First-principles data

We ran PET-OMat-S (machine-learned potential) on a (001) slab of Hf2ZrC3 (Immm, No. 71) (9.8 Å thick layer) and found that its surface energy per unit area is 3.3 J/m2.
When GeHfO4 (P63mc) is calculated with MACE-MPA-0+D3(BJ) (machine-learned potential), the formation energy from the elements is -2.6 eV atom⁻¹.
When LiZnSb (F-43m) is calculated with DFT-PBEsol, the VRH Poisson's ratio is 0.246, the longitudinal sound velocity v_l (polycrystalline) is 4.093 km s⁻¹, the transverse wave speed c_T in a polycrystalline solid is 2.376 km s⁻¹ and the Debye characteristic temperature from elastic data is 285.1 K.
When MnFeSe2 (P-4m2, No. 115) is calculated with rev-vdW-DF2, the V/N is 18 A^3/atom.
We ran DFT-PBEsol on a neutral gallium vacancy (V(Ga)) (next to 3 La and 6 Mg) in Mg3La3TlGa2 (P3, No. 143) (calculated in a cell of 27 atoms) (remark: doubtful) and found that its M_tot per cell is 0.000 μB and its maximum local spin moment is 0.000 μB.
When magnesium substituting for gallium (Mg(Ga)) in CuPt-ordered In0.5Ga0.5Sb (R3m, No. 160) (1/7 substitution) is calculated with PET-OMat-S (machine-learned potential), the substitution energy is -0.1 eV.
We ran DFT-PBE on a (010) slab of ordered Sb2Se0.5Te2.5 (C2/m, No. 12) (6.3 Å thick layer) and found that its calculated band-gap energy is 0.0 eV.
When HfZrS3Se (Pm) is calculated with PBE0@PBE, the calculated minimum direct band gap is 2.338 eV.